We ran PBEsol on chalcopyrite magnesium silicon diphosphide and found that its formation energy is -0.4 eV per atom.